crystal & symmetry & theory & average electron effective mass [m_e] \\
\hline
CuSi2P3 & Cmc21, no. 36 & r2SCAN+rVV10 & 0.39 \\
AgYTe2 & P3m1, no. 156 & r2SCAN+rVV10 & 0.68 \\